First-principles data

pristine cobalt (0001) substrate, C atom (bonded to 3 H and C) of intact adsorbed MeCHO, coverage 1.19 × 10¹⁴ cm⁻² | PBEsol ΔSCF on r²SCAN+rVV10 geometries (remark: not checked against measurements) | core-level C 1s binding-energy shift (relative to C bonded to 3 H and C in gaseous MeCHO, after adding the adsorbate-free surface's work function): -1.90 eV
(101) surface of α-cristobalite SiO2 with a single-silanol density of 4.9 nm⁻², C atom (in C10H25HfN2O; bonded to 2 H, N and C; one of 2 alike) of the adsorbed product of the step O-Hf(NEtMe)3* + tBuOH → O-Hf(NEtMe)2(OtBu)* + HNEtMe (earlier: Hf(NEtMe)4 binds at O-H and loses NEtMe as HNEtMe), coverage 0.61 × 10¹⁴ cm⁻² | r²SCAN ΔSCF on r²SCAN+rVV10 geometries (remark: not checked against measurements; the product may have lower forms) | ΔBE(C 1s) vs. gas-phase TEMAHf (reference C bonded to 2 H, N and C): -0.26 eV | initial-state part of the C 1s shift (relative to C bonded to 2 H, N and C in gaseous Hf(NEtMe)4): 0.35 eV | final-state (screening) part of the C 1s shift (relative to C bonded to 2 H, N and C in gaseous Hf(NEtMe)4): -0.61 eV
amorphous Al2O3 with 7.2 F atoms/nm², C atom (bonded to 2 H, O and C) of intact adsorbed EtOH, coverage 0.90 × 10¹⁴ cm⁻² | HSE06 ΔSCF on r²SCAN+rVV10 geometries (remark: not checked against measurements; one small patch, and a learned potential made the glass; the surface is metastable, as it has a lower form) | core-level C 1s binding-energy shift (relative to C bonded to 2 H, O and C in gaseous EtOH): 1.25 eV
C (Fd-3m), interstitial O, charge 0, atom: C with 1 O at 1.27 Å and 3 C at 1.48 to 1.54 Å, 1.3 Å from the defect | HSE06 ΔSCF on r²SCAN geometries (remark: such values missed their lab check) | C 1s core-level shift (CLS) referenced to the ideal bulk crystal: 0.68 eV